Simulation summary

PtSbS [P2_13], P = 2 GPa
functional: r²SCAN
cell volume per atom: 20 Å3/atom

Ag5SbTe4 [C2/m]
functional: PET-MAD-S 1.6 (machine-learned potential)
minimum optical phonon frequency ω_min at the Γ point (imaginary modes negative): -41.91 1/cm

Mg4PdAu2 [R-3m]
functional: HSE
formation enthalpy: -0.6 eV per atom

Mg2TiSiN4 [Pmn2_1], +1% (001) biaxial strain
functional: DD-RSH-CAM
theoretical E_gap: 4.7 eV

Co2Ni2CuAl5 [P2/m]
functional: GGA-PBEsol
N(E) within ~0.2 eV of E_F: 0.496 states/eV per atom

TaNi5Al4 [P4/mmm]
functional: GGA-PBEsol
cell volume per atom: 12 Å3/atom

rock-salt niobium monocarbide [Fm-3m], shear strain of +1.12% between the [110] and [001] directions
functional: MS2
remark: doubtful: the differences between the cells may be largely numerical noise or rounding
N(E) within ~0.2 eV of E_F: 0.351 states/eV per atom
average electron speed at the Fermi level: 8.356 10⁵ m/s

AgCu5 [P2/m]
functional: MACE-MPA-0 (machine-learned potential)
polycrystalline shear modulus in the Voigt-Reuss-Hill approximation: 40.86 GPa
Hill Young's modulus E_H: 110.2 GPa
Poisson's ratio (Voigt–Reuss–Hill average): 0.348
polycrystalline longitudinal sound velocity: 4.425 km s⁻¹
transverse elastic wave velocity in the polycrystal: 2.134 km s⁻¹
Debye temperature Θ_D from the average sound velocity: 302.7 K

Fe7Co2Al3 [C2/m]
functional: HSE
remark: doubtful: it includes the strain energy of another functional's geometry
ΔE relative to the Immm ordered structure (67% unlike pairs): -46.39 meV per atom

Cr3IrN [Pm-3m]
functional: r2SCAN-L
remark: doubtful
cell volume per atom: 11 Å3/atom

Fr2AgCl6 [Fm-3m]
functional: GGA-PBEsol
formation enthalpy: -1.0 eV per atom

YSc2Pd3 [P4/mmm], -1.6% biaxial strain in the (001) plane
functional: r²SCAN
remark: doubtful
energy relative to the unstrained structure: 6.081 meV per atom

Ta2Se5 [Pmmn]
functional: rVV10
hole conductivity effective mass (directional harmonic mean): 0.743 m_e

Tl2SeCl4Br2 [I4/mmm], +3% biaxial strain in the (001) plane
functional: DSH
theoretical min. direct gap: 3.974 eV

Ti3V3MoCo [R3]
functional: GGA-PBEsol
theoretical E_gap: 0.0 eV

Nb2SiSe2 [R-3m]
functional: PET-MAD-S 1.6 (machine-learned potential)
remark: doubtful: it includes the strain energy of another functional's geometry
formation enthalpy: -0.7 eV per atom